First-principles data

With r²SCAN, we obtain for a neutral As vacancy (V_As) (next to 4 Hf and 2 Mo) in MoHfAs2 [#44] (36 atoms per supercell, pure elements as reference) (remark: doubtful: it includes the strain energy of another functional's geometry) a formation energy of 3.5 eV.
Calculations on a neutral Ta vacancy (site 4 of 4) in Ta2VN3 [P3] (36-atom cell, from the pure elements) with PBE yield a formation energy of 4.2 eV.
Calculations on a neutral P-on-Au antisite in InAuAl2P4 [Pmm2] (32-atom cell, from the pure elements) with revPBE+D3(BJ) (remark: doubtful: it includes the strain energy of another functional's geometry) yield a formation energy of -0.9 eV.
Calculations on a neutral O vacancy (V_O) (site 1 of 6) in ordered Sn0.5Si0.5O2 [#3] (36 atoms per supercell, pure elements as reference) with r²SCAN (remark: doubtful: it includes the strain energy of another functional's geometry) yield a formation energy of 4.2 eV.
Calculations on a neutral In interstitial in InGa3Te2Se2 [P3m1] (32-atom cell, from the pure elements) with PBE+D3(BJ) (remark: doubtful) yield a formation energy of 1.5 eV.
Calculations on a neutral Al self-interstitial (Al_i) in AlGa4YN6 [#8] (36 atoms per supercell, pure elements as reference) with r2SCAN+rVV10 (remark: doubtful: it includes the strain energy of another functional's geometry) yield a formation energy of 6.8 eV.
Calculations on a neutral O vacancy (next to 1 Mg and 3 Zn) in MgZnO2 [P3m1] (32-atom cell, from the pure elements) with r²SCAN yield a formation energy of 4.8 eV.
Calculations on a neutral N vacancy (V_N) (site 3 of 8) in SnGeSiN4 [#6] (28 atoms per supercell, pure elements as reference) with LDA (remark: doubtful: it includes the strain energy of another functional's geometry) yield a formation energy of 5.5 eV.
With PBE+D3(BJ), we obtain for a neutral Ta vacancy (V_Ta) in WTaSe4 [#187] (24 atoms per supercell, pure elements as reference) a formation energy of 3.9 eV.
With r²SCAN, we obtain for neutral antisite C on the Si sublattice (C_Si) in 2H-silicon carbide (36-atom cell, C-rich growth conditions) a formation energy of 3.2 eV.
Calculations on a neutral Al vacancy (V_Al) in B3 aluminum arsenide (32-atom cell, As-rich growth conditions) with PBE+D3(BJ) (remark: doubtful: it includes the strain energy of another functional's geometry) yield a formation energy of 3.4 eV.
Calculations on a neutral S vacancy (V_S) (site 1 of 8) in Zn6HgCdS8 [#156] (48 atoms per supercell, pure elements as reference) with PBE+D4 (remark: doubtful: it includes the strain energy of another functional's geometry) yield a formation energy of 1.8 eV.
Calculations on a neutral S vacancy (V_S) (next to 3 Sn) in Sn3WS8 [#166] (24 atoms per supercell, pure elements as reference) with PW91 (remark: doubtful: it includes the strain energy of another functional's geometry) yield a formation energy of -0.5 eV.
With SevenNet-l3i5 (machine-learned potential), we obtain for a neutral Sn vacancy (V_Sn) (site 2 of 2) in Sn2CdMgO6 [#146] (40 atoms per supercell, pure elements as reference) a formation energy of 9.7 eV.
Calculations on a neutral Te self-interstitial (Te_i) in GaTeCl [#58] (24 atoms per supercell, pure elements as reference) with PET-MAD-S 1.6+D3(BJ) (machine-learned potential) yield a formation energy of 1.7 eV.
Calculations on neutral antisite Na on the Li sublattice (Na_Li) in Al2LiNaO4 [#12] (32 atoms per supercell, pure elements as reference) with PBEsol yield a formation energy of 0.8 eV.
Calculations on a neutral Pt vacancy (V_Pt) (site 1 of 3) in Pt3TiSi4 [#6] (32 atoms per supercell, pure elements as reference) with rev-vdW-DF2 (remark: doubtful: it includes the strain energy of another functional's geometry) yield a formation energy of 1.8 eV.
Calculations on a neutral C interstitial (C_i) in rocksalt hafnium nitride (32-atom cell, N-rich growth conditions) with PBEsol (remark: doubtful: it includes the strain energy of another functional's geometry) yield a formation energy of 4.9 eV.
With SevenNet-0 (machine-learned potential), we obtain for a neutral As self-interstitial (As_i) in CuAu-I In0.5Al0.5As (32 atoms per supercell, pure elements as reference) a formation energy of 1.8 eV.
Calculations on a neutral C vacancy (next to 6 Hf) in HfTaC2 [R-3m] (32-atom cell, from the pure elements) with PET-OMAD-S (machine-learned potential) yield a formation energy of 1.8 eV.
Calculations on a neutral As vacancy (V_As) in Ga2AsBi [#115] (32 atoms per supercell, pure elements as reference) with MACE-MPA-0 (machine-learned potential) yield a formation energy of 1.7 eV.
With r²SCAN, we obtain for a neutral N vacancy (site 3 of 6) in InScN2 [Cm] (36-atom cell, from the pure elements) a formation energy of 2.7 eV.
Calculations on a neutral O vacancy (next to 1 Ge and 2 Sn) in Sn2GeSiO8 [Cmmm] (24-atom cell, from the pure elements) with PBE (remark: doubtful: it includes the strain energy of another functional's geometry) yield a formation energy of 3.6 eV.
Calculations on a neutral Cd self-interstitial (Cd_i) in ZnCdMgO3 [#8] (36 atoms per supercell, pure elements as reference) with PBE yield a formation energy of 2.7 eV.
Calculations on a neutral N self-interstitial (N_i) in Ga2NP [#156] (36 atoms per supercell, pure elements as reference) with PET-MAD-S 1.6 (machine-learned potential) yield a formation energy of 2.2 eV.
With LDA, we obtain for a neutral S vacancy (V_S) (site 2 of 3) in ordered ZrS1.5Se0.5 [#156] (24 atoms per supercell, pure elements as reference) (remark: doubtful: it includes the strain energy of another functional's geometry) a formation energy of 2.6 eV.
Calculations on a neutral Cu interstitial (Cu_i) in silica [#5] (36-atom cell, O-rich growth conditions) with MACE-MPA-0+D3(BJ) (machine-learned potential) yield a formation energy of 2.3 eV.
With r²SCAN, we obtain for a neutral As vacancy (V_As) in AlGaNAs [#156] (36 atoms per supercell, pure elements as reference) (remark: doubtful: it includes the strain energy of another functional's geometry) a formation energy of 0.7 eV.
Calculations on a neutral Al vacancy (V_Al) in SbNi2AlO6 [#146] (40 atoms per supercell, pure elements as reference) with PBE (remark: doubtful) yield a formation energy of 7.7 eV.
Calculations on a neutral Ge vacancy (site 2 of 5) in Si2Ge5C [P3m1] (32-atom cell, from the pure elements) with PBE (remark: doubtful: it includes the strain energy of another functional's geometry) yield a formation energy of 1.0 eV.
Calculations on a neutral N vacancy (V_N) (site 1 of 4) in ordered Hf0.5Ti0.5N [#10] (24 atoms per supercell, pure elements as reference) with PET-MAD-S 1.6 (machine-learned potential) yield a formation energy of 3.1 eV.
Calculations on a neutral As vacancy (V_As) (site 4 of 4) in Al4GaAs4Sb [#8] (30 atoms per supercell, pure elements as reference) with SevenNet-0 (machine-learned potential) yield a formation energy of 2.6 eV.